Calculated properties

r²SCAN run on Ge5MoSiTi2 (C2, No. 5) finished: mean Mo-site bond distance (CN = 10) = 2.737 Å
r²SCAN+D3(BJ) run on Ta2MoTe3S3 (Cm) finished: mean Mo-site bond distance (CN = 10) = 2.843 Å